First-principles data

monoclinic YAl3N4 (Cm), niobium replacing aluminum, chemically ordered alloy, 2a site, 4 N neighbors, mean bond length 1.95 Å by r²SCAN with HSE06 band edges -> highest stable charge q 2 e, lower limit of the stable charge states 0.00 e
cubic carbon (Fd-3m), complex formed by a substitutional germanium atom and an interstitial hydrogen atom, overall spin moment 1 μB when the defect charge is 0, 0 μB when it is -1, metastable arrangement when it is 0 by HISS (remark: the pair isn't bound at some charges; such values missed their lab check) -> vertical photoluminescence energy for electron capture at charge 0 1.45 eV, vertical defect-to-conduction-band transition energy, initial charge -1 1.79 eV, vertical luminescence energy for valence-band hole capture, initial defect charge -1 4.23 eV, vertical absorption energy for exciting a valence band electron to the defect at charge 0 4.57 eV
a-InGaZnO (In:Ga:Zn = 2:3:1), O atom (bonded to 3 Ga; 3.36 Å from the defect) at an O vacancy holding one H (charge -1; as H on metal; the missing O was bonded to 2 In and 2 Ga; nearest metals In at 1.6 Å, In at 2.1 Å, Ga at 2.2 Å, Ga at 2.3 Å and Zn at 3.4 Å) by r2SCAN meta-GGA (remark: such values missed their lab check; a learned potential made the glass; metals trap two of the electrons, and in HSE06 such forms are almost never as stable as charge +1) -> oxygen-17 quadrupolar coupling C_Q 3.79 MHz, η (EFG) 0.85
amorphous gallium-zinc oxide (1:1 Ga:Zn), Zn atom (bonded to 5 O; to 4 O without the defect; 2.55 Å from the defect) at an O vacancy (charge +2; the missing O was bonded to 4 Zn; nearest metals Zn at 1.8 Å, Zn at 2.1 Å, Zn at 2.4 Å, Zn at 2.5 Å and Ga at 3.0 Å) by r2SCAN meta-GGA (remark: not checked against measurements; a learned potential made the glass; without the cell's charged background, about 0.2 eV higher per unit of positive charge; with the core hole its sign may differ) -> Zn 1s BE shift (initial state only) vs. mean Zn BE of the defect-free film 0.00 eV, defect-induced initial-state shift in the Zn 1s binding energy of the same atom 0.30 eV
aluminium nitride, osmium replacing aluminum, charge -1, spin 1, about C3v symmetry, nucleus: Al with 4 N at 1.82 to 1.90 Å, 3.14 Å from the atom with the most spin, mean of 6 alike by DD-PBE0 on HSE06 geometries (remark: the isotropic part lacks core polarization) -> ²⁷Al Fermi contact coupling A_iso 9.18 MHz, ²⁷Al anisotropic hyperfine constant b (A∥ = a + 2b) -0.72 MHz
In2O3 with an amorphous structure, In atom (bonded to 5 O; 3.38 Å from the defect) at an O vacancy (charge 0; the missing O was bonded to 3 In; nearest metals In at 1.9 Å, In at 2.0 Å, In at 2.3 Å, In at 2.5 Å and In at 3.4 Å) by r2SCAN meta-GGA (remark: such values missed their lab check, which had only other elements; a learned potential made the glass; it may ionize in a larger cell; includes a lasting rearrangement of the glass) -> ¹¹⁵In quadrupole coupling C_Q (eQV_zz/h) -206 MHz, η (EFG) 0.71
the gas-phase abstraction Rh(MeCp)(chd) + O → Rh(cyclo[C(CH2)CHCHCHCH])(chd) + OH, chd: 1,3-cyclohexadiene by transition-state theory with Eckart tunneling on r²SCAN-D4//ωB97X-D3(BJ) (remark: not checked against measurements; in ωB97M-V at 300 °C it's limited by collisions, so only an upper bound; a far lower saddle may exist; overstated, as the saddle lies below the reactants; the pair may be trapped as a complex) -> log10(k∞/cm³ molecule⁻¹ s⁻¹) at 100 °C -9.2, log10(k∞/cm³ molecule⁻¹ s⁻¹) at 200 °C -9.2, log10(k∞/cm³ molecule⁻¹ s⁻¹) at 300 °C -9.2, log10(k∞/cm³ molecule⁻¹ s⁻¹) at 400 °C -9.1
amorphous gallium-zinc oxide (1:2 Ga:Zn), Zn atom (bonded to 4 O; to 5 O without the defect; 2.42 Å from the defect) at an O vacancy (charge +2; the missing O was bonded to 1 Ga and 3 Zn; nearest metals Ga at 2.1 Å, Zn at 2.3 Å, Zn at 2.4 Å, Zn at 2.5 Å and Zn at 3.2 Å) by r2SCAN meta-GGA (remark: such values missed their lab check; a learned potential made the glass; the sign means little, as η is near 1) -> QCC C_Q for Zn-67 -23.7 MHz, η (EFG) 1